amorphous MgAl2O4, one H2O molecule; transition-state theory on PBE0-D3(BJ) on r²SCAN+rVV10 geometries (remark: not checked against measurements; a learned potential made the glass; for the intact gas, which may also react with the glass; may be too low, as a cell with no path isn't counted; uncertain by an order of magnitude or more; a real film may be far more permeable; in some cells the gas reacts beyond the saddle); log10 of the permeability coefficient in mol/(m·s·Pa) at infinite dilution and 25 °C, median over 2 simulation cells: -53.0; log10 of the permeability coefficient in mol/(m·s·Pa) at infinite dilution and 200 °C, median over 2 simulation cells: -39.5; log10 of the permeability coefficient in mol/(m·s·Pa) at infinite dilution and 400 °C, median over 2 simulation cells: -32.7
x = 1.5 composition of a-SiOₓ modeled by Si44O66, one NH3 molecule, at one cell's bottleneck, in a ring of 8 Si and 7 O atoms, centred 1.72 Å from the nearest atom of the undisturbed glass, closest contact H to O 1.90 Å; transition-state theory on r²SCAN+rVV10 (remark: not checked against measurements; the glass is a bond-switching model; for the intact gas, which may also react with the glass; uncertain by an order of magnitude or more; a real film may be far more permeable); log10 permeability coefficient (mol m⁻¹ s⁻¹ Pa⁻¹) for that cell at 200 °C, dilute gas: -24.3; log10 permeability coefficient (mol m⁻¹ s⁻¹ Pa⁻¹) for that cell at 400 °C, dilute gas: -21.8; log10 permeability coefficient (mol m⁻¹ s⁻¹ Pa⁻¹) for that cell at 900 °C, dilute gas: -19.1
amorphous Sc2O3, one Kr atom, at one cell's bottleneck, in a ring of 4 Sc and 4 O atoms, centred 1.62 Å from the nearest atom of the undisturbed glass, closest contact Kr to O 2.41 Å; transition-state theory on r²SCAN+rVV10 (remark: not checked against measurements; a learned potential made the glass; bonds of the glass change; a lower path may be missing; uncertain by an order of magnitude or more; a real film may be far more permeable); log10 permeability coefficient (mol m⁻¹ s⁻¹ Pa⁻¹) for that cell at 25 °C, dilute gas: -116.9; log10 permeability coefficient (mol m⁻¹ s⁻¹ Pa⁻¹) for that cell at 200 °C, dilute gas: -79.1; log10 permeability coefficient (mol m⁻¹ s⁻¹ Pa⁻¹) for that cell at 400 °C, dilute gas: -59.9
ZrSiO4 glass, one H2O molecule; transition-state theory on PBE0-D3(BJ) on r²SCAN+rVV10 geometries (remark: not checked against measurements; a learned potential made the glass; for the intact gas, which may also react with the glass; uncertain by an order of magnitude or more; a real film may be far more permeable; in some cells one of the path's saddles is unconfirmed, so the barrier may be too low, or a lower path may be missing); log10 of the permeability coefficient in mol/(m·s·Pa) at infinite dilution and 200 °C, median over 5 simulation cells: -23.8; log10 of the permeability coefficient in mol/(m·s·Pa) at infinite dilution and 400 °C, median over 5 simulation cells: -21.5; log10 of the permeability coefficient in mol/(m·s·Pa) at infinite dilution and 900 °C, median over 5 simulation cells: -18.9
amorphous MgSiO3, one Ar atom; transition-state theory on r²SCAN on r²SCAN+rVV10 geometries (remark: not checked against measurements; a learned potential made the glass; uncertain by an order of magnitude or more; a real film may be far more permeable; in some cells a lower path may be missing, or one of the path's saddles is unconfirmed, so the barrier may be too low); log10 of the permeability coefficient in mol/(m·s·Pa) at infinite dilution and 25 °C, median over 5 simulation cells: -76.8; log10 of the permeability coefficient in mol/(m·s·Pa) at infinite dilution and 200 °C, median over 5 simulation cells: -53.7; log10 of the permeability coefficient in mol/(m·s·Pa) at infinite dilution and 400 °C, median over 5 simulation cells: -42.0; log10 of the permeability coefficient in mol/(m·s·Pa) at infinite dilution and 900 °C, median over 5 simulation cells: -30.1
GeSe glass, one Ar atom, at one cell's bottleneck, centred 2.47 Å from the nearest atom of the undisturbed glass, closest contact Ar to Se 3.08 Å; transition-state theory on r²SCAN+rVV10 (remark: not checked against measurements; a learned potential made the glass; bonds of the glass change; what the saddle joins is unconfirmed; the barrier is only a lower bound for its path; a lower path may be missing; uncertain by an order of magnitude or more; a real film may be far more permeable); log10 permeability coefficient (mol m⁻¹ s⁻¹ Pa⁻¹) for that cell at 25 °C, dilute gas: -45.2; log10 permeability coefficient (mol m⁻¹ s⁻¹ Pa⁻¹) for that cell at 200 °C, dilute gas: -33.7; log10 permeability coefficient (mol m⁻¹ s⁻¹ Pa⁻¹) for that cell at 400 °C, dilute gas: -27.8
Hf2Si2O5N2 glass, one H2O molecule, at one cell's bottleneck, in a ring of 3 Hf, 2 Si, 1 N and 4 O atoms, centred 1.84 Å from the nearest atom of the undisturbed glass, closest contact H to O 1.45 Å; transition-state theory on r²SCAN+rVV10 (remark: not checked against measurements; a learned potential made the glass; may hold only below about 10^-5 Pa; for the intact gas, which may also react with the glass; uncertain by an order of magnitude or more; a real film may be far more permeable); log10 permeability coefficient (mol m⁻¹ s⁻¹ Pa⁻¹) for that cell at 25 °C, dilute gas: -41.5
GeSe2 glass, one N2 molecule; transition-state theory on r²SCAN+rVV10 (remark: not checked against measurements; a learned potential made the glass; uncertain by an order of magnitude or more; a real film may be far more permeable; in some cells the top is approximate, as no saddle converged); log10 of the permeability coefficient in mol/(m·s·Pa) at infinite dilution and 25 °C, median over 5 simulation cells: -26.0; log10 of the permeability coefficient in mol/(m·s·Pa) at infinite dilution and 200 °C, median over 5 simulation cells: -21.8; log10 of the permeability coefficient in mol/(m·s·Pa) at infinite dilution and 400 °C, median over 5 simulation cells: -19.6
HfO2 glass, one triplet O2 molecule, at one cell's bottleneck, centred 1.52 Å from the nearest atom of the undisturbed glass, closest contact O to O 2.11 Å; transition-state theory on r²SCAN+rVV10 (remark: not checked against measurements; a learned potential made the glass; bonds of the glass change; the search can miss sites where the gas takes an electron or reacts; for the intact gas, which may also react with the glass; the gas only turns or shifts at the saddle; the gas is partly an ion, which semilocal DFT favours; some of the gas's spin passes to the glass; a lower path may be missing; uncertain by an order of magnitude or more; a real film may be far more permeable); log10 permeability coefficient (mol m⁻¹ s⁻¹ Pa⁻¹) for that cell at 25 °C, dilute gas: -79.9; log10 permeability coefficient (mol m⁻¹ s⁻¹ Pa⁻¹) for that cell at 200 °C, dilute gas: -56.1; log10 permeability coefficient (mol m⁻¹ s⁻¹ Pa⁻¹) for that cell at 400 °C, dilute gas: -44.0
SiO2 (amorphous, ordinary density, from bond switching), one HCl molecule; transition-state theory on PBE0-D3(BJ) on r²SCAN+rVV10 geometries (remark: not checked against measurements; the glass is a bond-switching model; uncertain by an order of magnitude or more; a real film may be far more permeable; in some cells the gas only turns or shifts at the saddle, or the top is approximate, as no saddle converged); log10 of the permeability coefficient in mol/(m·s·Pa) at infinite dilution and 200 °C, median over 5 simulation cells: -27.4; log10 of the permeability coefficient in mol/(m·s·Pa) at infinite dilution and 400 °C, median over 5 simulation cells: -23.8; log10 of the permeability coefficient in mol/(m·s·Pa) at infinite dilution and 900 °C, median over 5 simulation cells: -20.1
Al2SiO5 glass, one Ne atom, at one cell's bottleneck, in a ring of 4 Al, 2 Si and 6 O atoms, centred 1.43 Å from the nearest atom of the undisturbed glass, closest contact Ne to O 2.23 Å; transition-state theory on r²SCAN+rVV10 (remark: not checked against measurements; a learned potential made the glass; uncertain by an order of magnitude or more; a real film may be far more permeable); log10 permeability coefficient (mol m⁻¹ s⁻¹ Pa⁻¹) for that cell at 25 °C, dilute gas: -45.9; log10 permeability coefficient (mol m⁻¹ s⁻¹ Pa⁻¹) for that cell at 200 °C, dilute gas: -34.1; log10 permeability coefficient (mol m⁻¹ s⁻¹ Pa⁻¹) for that cell at 400 °C, dilute gas: -28.1; log10 permeability coefficient (mol m⁻¹ s⁻¹ Pa⁻¹) for that cell at 900 °C, dilute gas: -22.0
GeS2 glass, one NH3 molecule; transition-state theory on rev-vdW-DF2 on r²SCAN+rVV10 geometries (remark: not checked against measurements; a learned potential made the glass; may hold only below about 10^-7 Pa; uncertain by an order of magnitude or more; a real film may be far more permeable; in some cells one of the path's saddles is unconfirmed, so the barrier may be too low, or a lower path may be missing, or the barrier is only a lower bound for its path, or the top is approximate, as no saddle converged); log10 of the permeability coefficient in mol/(m·s·Pa) at infinite dilution and 25 °C, median over 5 simulation cells: -15.6